Computed values

Within r²SCAN+rVV10, the reaction Na-O + HF → Na-F + H-O of one molecule with one Na-O bond in Na$_2$Si$_2$O$_5$ glass (at one 2.23 Å bond picked as typical, with the attacked Na bonded to 5 O, and the leaving O to 1 Si and 3 Na at angles of 97°, 97° and 134° to the bond, in the product) (remark: a learned potential made the glass; other bonds change too; the molecule falls apart with no barrier; the attacked bond doesn't fully break) is found to have a d(Na–O) between the attacked and leaving atoms of 2.34 Å, a distance between the attacked Na and the F of the molecule of 2.30 Å, a F(molecule)–H(transferred) distance of 1.28 Å and an O(leaving)–H(transferred) distance of 1.09 Å.